{"compound": "rock salt LiH", "system": "(001) in-plane biaxial strain of +2%, no out-of-plane cell relaxation", "method": "PBEsol", "mean distance to the nearest neighbour [Å]": 1.990, "shortest distance from Li to its first shell of neighbours [Å]": 1.990, "longest distance from Li to its first shell of neighbours [Å]": 2.030}
{"compound": "trigonal Y₃BAs₄", "space_group": "P3m1, No. 156", "system": "at a pressure of 8 GPa", "method": "revPBE", "volume [Å³/atom]": 25.6}
{"compound": "orthorhombic Sn₂ZrTiO₆", "space_group": "Pmm2, No. 25", "system": "-1.5% uniaxial strain parallel to [010]", "method": "r2SCAN", "remark": "doubtful", "hole mass (harmonic mean over directions) [m_e]": 0.499}
{"compound": "orthorhombic Ge₇Si₃", "space_group": "Imm2, No. 44", "method": "SevenNet-l3i5 (machine-learned potential)", "elastic Debye temperature [K]": 334.0}
{"compound": "tetragonal KSnO₃", "space_group": "P4mm, No. 99", "method": "SevenNet-0 (machine-learned potential)", "volume [Å³/atom]": 17.5}
{"compound": "WMo3Te8", "space_group": "Pmm2", "system": "+2% biaxial strain in the (010) plane", "method": "rVV10", "lattice constant a [Å]": 3.670, "lattice constant b [Å]": 14.07, "lattice constant c [Å]": 6.359, "density [g/cm³]": 7.547, "mean distance to the nearest neighbour [Å]": 2.780, "shortest distance from Mo to its first shell of neighbours [Å]": 2.780}
{"compound": "low cristobalite (SiO₂)", "system": "at a pressure of 1.5 GPa", "method": "r2SCAN+rVV10", "lowest optical phonon at the zone centre (negative if imaginary) [cm⁻¹]": 79.07}
{"compound": "Zn2SSe", "space_group": "P3m1", "system": "-2.4% biaxial strain in the (0001) plane", "method": "r2SCAN", "calculated band gap [eV]": 1.91}
{"compound": "tetragonal PbZrO₃", "space_group": "P4mm, No. 99", "system": "(001) in-plane biaxial strain of +1%", "method": "PBEsol", "lowest optical phonon at the zone centre (negative if imaginary) [cm⁻¹]": -66.32}
{"compound": "monoclinic HfTiZr₂S₈", "space_group": "C2/m, No. 12", "method": "HSE06", "calculated band gap [eV]": 0.87}
{"compound": "HfNbC2", "space_group": "P4/mmm", "method": "PBEsol", "resistivity times mean free path, ρλ (in the basal plane) [10⁻¹⁶ Ω m²]": 10.60, "resistivity times mean free path, ρλ (along c) [10⁻¹⁶ Ω m²]": 9.030}
{"compound": "rhombohedral Sc₆InN₇", "space_group": "R-3m, No. 166", "method": "PBE", "volume [Å³/atom]": 11.7}
{"compound": "monoclinic Zr₂CoNiSi₄", "space_group": "Pm, No. 6", "system": "(001) in-plane biaxial strain of -0.75%", "method": "CHGNet 0.3.0 (machine-learned potential)", "volume [Å³/atom]": 14.8}
{"compound": "tetragonal Pb₃HgS₂Te₂", "space_group": "P4/mmm, No. 123", "method": "PBE", "formation energy [eV/atom]": -0.29}
{"compound": "SnCdS₂", "system": "2D sheet", "method": "rSCAN", "hole mass (harmonic mean over directions) [m_e]": 0.600}
{"compound": "WNbCN", "space_group": "P-6m2", "method": "PET-OMAD-S (machine-learned potential)", "formation energy [eV/atom]": -0.43}
{"compound": "SnGe2SiO8", "space_group": "Pmmm", "system": "+2% uniaxial strain along [010]", "method": "MACE-MPA-0+D3(BJ) (machine-learned potential)", "volume [Å³/atom]": 10.0}
{"compound": "MgCdZn2O4", "space_group": "Amm2", "method": "PBE", "calculated smallest direct gap [eV]": 0.824}
{"compound": "monoclinic Pb₃S₂Se", "space_group": "C2/m, No. 12", "system": "applied [001]–[010] shear of +3%", "method": "LDA", "remark": "doubtful: the gap is so narrow that the bands may be crossed or inverted", "calculated smallest direct gap [eV]": 0.277}
{"compound": "monoclinic In₄PAs₂Sb", "space_group": "Cm, No. 8", "method": "PBE", "mean distance from the In site to its 4 nearest neighbours [Å]": 2.705}
{"compound": "hexagonal W₄MoN₅", "space_group": "P-6m2, No. 187", "system": "+1% [0001] uniaxial strain, lateral dimensions fixed", "method": "r2SCAN", "mean distance to the nearest neighbour [Å]": 2.188, "shortest distance from W to its first shell of neighbours [Å]": 2.155, "longest distance from W to its first shell of neighbours [Å]": 2.213}
{"compound": "tetragonal HfWTi₂O₈", "space_group": "P-4m2, No. 115", "system": "(110) in-plane biaxial strain of +3%", "method": "PBE", "lattice constant a [Å]": 3.922, "lattice constant c [Å]": 10.09, "density [g/cm³]": 6.282, "mean distance to the nearest neighbour [Å]": 1.992, "shortest distance from Hf to its first shell of neighbours [Å]": 2.039, "longest distance from Hf to its first shell of neighbours [Å]": 2.157}
{"compound": "hexagonal TaMo₂CN₂", "space_group": "P-6m2, No. 187", "method": "PET-OMAD-S (machine-learned potential)", "volume [Å³/atom]": 10.2}
{"compound": "rhombohedral Hf₂NbCr₂C₅", "space_group": "R3m, No. 160", "system": "ferromagnetically ordered", "method": "PBE", "volume [Å³/atom]": 10.7}